First-principles data

In3AlP4 in P-43m, bands: hse06, direction: fastest, kelvin: 600, field: 100, length: 50, alpha: 0.38
functional: ensemble Monte Carlo (on r2SCAN's valleys corrected by HSE06, with an input set by hand)
remark: with an input chosen by hand
transient electron drift velocity averaged over the initial 50 nm at 100 kV/cm and 600 K: 2.65 10⁷ cm/s
MC-simulated electron mobility μ_n along the applied field at T = 600 K: 910 cm²/Vs